Simulation summary

Q: What does r2SCAN+D3(BJ) give for W2Re2S7Se (Pm)?
A: The density of states within about 0.4 eV of the Fermi level is 0.378 states/eV per atom.

Task: estimate the DFT-PBEsol result for Ge4S5Zn (I4/mmm, no. 139) (4 GPa).
Answer: lattice constant a 3.685 Å, lattice constant c 25.76 Å, density 4.900 g/cm³, mean distance to the nearest neighbour 2.513 Å, shortest distance from Ge to its first shell of neighbours 2.495 Å and longest distance from Ge to its first shell of neighbours 2.719 Å